According to PBE, Sr3Ru2SnO9 [No. 123] ((110)-plane biaxial strain: +1%) has a spin polarisation near the Fermi level of -19.70 %, a largest spin moment on one atom of 1.430 μB, an energy relative to the unstrained cell of 2.099 meV/atom and a mean in-plane stress, positive in tension of 2.778 GPa.

At the LDA level, Li2CuO2 [No. 44] shows a spin polarisation near the Fermi level of -45.74 % and an energy relative to the Immm order of 160.9 meV/atom.

At the PBEsol level, EuSnN2 [No. 156] ((0001)-plane biaxial strain: +1.6%) (remark: doubtful) shows a spin polarisation near the Fermi level of 88.02 %.

At the PBE level, HfMoWTiO8 [No. 47] ((100)-plane biaxial strain: +2%) shows a spin polarisation near the Fermi level of 28.57 %, a largest spin moment on one atom of 1.265 μB, an energy relative to the unstrained cell of 9.296 meV/atom and a mean in-plane stress, positive in tension of 6.399 GPa.

According to r2SCAN, CaRuO2Se [P4/mmm] (at 10 GPa) (remark: doubtful) has a spin polarisation near the Fermi level of 31.56 % and a largest spin moment on one atom of 0.584 μB.

At the LDA level, VMn3O8 [No. 166] (+2.25% axial strain in the [11-20] direction) (remark: doubtful: the average over energy may be far from the value at the Fermi level itself, and can even change the other way) shows a spin polarisation near the Fermi level of 11.10 %.

According to PBE, C14 HfFe2 (uniaxially strained by +2.25% along [0001], zero transverse strain) has a spin polarisation near the Fermi level of -6.99 %, a largest spin moment on one atom of 1.879 μB and a uniaxial stress, positive in tension of 5.949 GPa.

According to PBE, BaCoSO [No. 63] ((100)-plane biaxial strain: -2%) (remark: doubtful) has a spin polarisation near the Fermi level of -87.39 %.

At the PBE level, Cs2AgCoF6 [No. 225] shows a spin polarisation near the Fermi level of -69.92 % and a largest spin moment on one atom of 2.825 μB.

According to LDA, Fe4As [No. 221] (remark: doubtful) has a spin polarisation near the Fermi level of -63.55 %.

At the PBEsol level, MnSe [P63/mmc] (remark: not the ground state; doubtful) shows a spin polarisation near the Fermi level of -3.76 %.

At the r2SCAN level, Sr2TiRuO6 [No. 123] (under 2 GPa pressure) (remark: doubtful) shows a spin polarisation near the Fermi level of -88.69 % and a largest spin moment on one atom of 1.102 μB.

At the WC level, a 2D slab of VTe2 shows a spin polarisation near the Fermi level of -21.84 %.

According to PBEsol, La2ScRuO6 [No. 123] (under 1.5 GPa pressure) (remark: doubtful) has a spin polarisation near the Fermi level of -20.78 % and a largest spin moment on one atom of 0.488 μB.

According to PBEsol, Co4B3 [C2/c] (at 10 GPa) has a spin polarisation near the Fermi level of -14.67 % and a largest spin moment on one atom of 0.183 μB.

According to PBEsol, VIr2NbO8 [Pm] has a spin polarisation near the Fermi level of 31.91 % and a largest spin moment on one atom of 0.917 μB.

At the WC level, CoRu [No. 166] (remark: not the ground state; doubtful) shows a spin polarisation near the Fermi level of 3.12 % and a largest spin moment on one atom of 0.620 μB.

According to rSCAN, SrCaCr2Bi4 [No. 99] (remark: not the ground state) has a spin polarisation near the Fermi level of 69.38 % and a largest spin moment on one atom of 3.897 μB.

At the PBE level, VReTe4 [No. 187] (under 3 GPa pressure) shows a spin polarisation near the Fermi level of -25.14 % and a largest spin moment on one atom of 1.025 μB.

At the PBE level, Hf3V2N5 [No. 71] (remark: doubtful) shows a spin polarisation near the Fermi level of 21.08 % and a largest spin moment on one atom of 0.422 μB.

At the PBE level, Ba2NiMoSe6 [No. 225] (under 6 GPa pressure) (remark: doubtful) shows a spin polarisation near the Fermi level of 19.90 % and a largest spin moment on one atom of 0.965 μB.

At the PW91 level, VGe3 [No. 223] (remark: doubtful) shows a spin polarisation near the Fermi level of -14.56 %.

According to PBEsol, SrCaMn2Bi4 [No. 99] (remark: not the ground state) has a spin polarisation near the Fermi level of -26.82 % and a largest spin moment on one atom of 3.652 μB.

At the PBE level, V5Si3 [No. 193] shows a spin polarisation near the Fermi level of 1.04 % and a largest spin moment on one atom of 0.261 μB.

According to PBE+D3(BJ), HfMoSe4 [No. 10] (same cell size and shape as HfVSe4) has a spin polarisation near the Fermi level of -3.09 % and a largest spin moment on one atom of 0.281 μB.

At the PBEsol level, SrVO3 [No. 221] (same cell size and shape as SrMoO3) (remark: doubtful: the k-mesh, or the interpolation on it, may be too coarse) shows a spin polarisation near the Fermi level of 17.75 % and a largest spin moment on one atom of 0.354 μB.

According to PBEsol, MnPtNi2 [No. 47] (remark: not the ground state; doubtful) has a spin polarisation near the Fermi level of 17.14 %.

In the lab, CoFe (Pm-3m) shows an ordered moment of 3.05 μB (ordered CsCl type, for Fe, approximate). At the PBE level, α′-CoFe shows a spin polarisation near the Fermi level of -56.62 % and a largest spin moment on one atom of 2.780 μB.

According to PBE, Mn2PAs [No. 31] ((001)-plane biaxial strain: +1.5%) has a spin polarisation near the Fermi level of -39.22 % and a largest spin moment on one atom of 1.784 μB.

At the PBE level, Fe5Co4Ni [P4/mmm] shows a spin polarisation near the Fermi level of -67.71 % and a largest spin moment on one atom of 2.803 μB.

According to PBEsol, Ba2Mn2Sb2O [P63/mmc] (+2% biaxial strain in the (0001) plane, other dimensions held) has a spin polarisation near the Fermi level of -46.50 %, a largest spin moment on one atom of 4.096 μB, an energy relative to the unstrained cell of 7.505 meV/atom and a mean in-plane stress, positive in tension of 2.302 GPa.

At the PBEsol level, Cu2CdSnO4 [No. 164] (-1% axial strain in the [1-100] direction) shows a spin polarisation near the Fermi level of -34.76 %, a largest spin moment on one atom of 0.176 μB and a uniaxial stress, positive in tension of -0.874 GPa.